compound, symmetry, theory, excess enthalpy over a mechanical mixture of C2/m K2BaSnO4 and C2/m Na2BaSnO4 [meV per atom]
triclinic Sn2Ba2Na3KO8, P1, PBE+D3(BJ), 11.81